Calculated properties

1. Au2SiTe3 (space group Cmc2_1): SCAN+rVV10 electron band mass 0.30 m₀
2. BaSnF4 (space group Amm2): r²SCAN+rVV10 electron band mass 0.57 m₀
3. RbAlO2 (space group I-42d): MS1 electron band mass 0.39 m₀
4. As3GaIn6P4 (space group R3m): AK13 electron band mass 0.10 m₀